At the DFT (LDA) level, CuAu2In (P4/mmm) (on the lattice of PdAu2In) shows an electronic density of states near the Fermi level (within about 0.2 eV) of 0.318 states/eV per atom and a Fermi-surface average of vF of 11.18 10⁵ m/s.

At the PET-OMat-S (machine-learned potential) level, tetragonal HgPbSe2 (P-4m2, tetragonal) (+3% biaxial strain parallel to (110)) shows an E_strained − E_unstrained of 3.599 meV per atom and a mean in-plane normal stress in the tension-positive convention of 0.526 GPa.

At the DFT-r2SCAN level, hexagonal Gd2In (P63/mmc, hexagonal) (remark: without LO-TO splitting) shows a highest-frequency Γ mode without LO–TO splitting of 137 cm^-1.

At the DFT-PBEsol level, Al2AsSb (R3m) shows a formation energy per atom of -0.23 eV/atom.